When TiPtS2Se2 [P2/m] is calculated with LDA, the E$_{f}$ is -0.8 eV atom⁻¹. When Cs$_{2}$TlFeF$_{6}$ [Fm$\bar{3}$m, no. 225] is calculated with r2SCAN (remark: doubtful: it includes the strain energy of another functional's geometry), the E$_{f}$ is -2.7 eV atom⁻¹.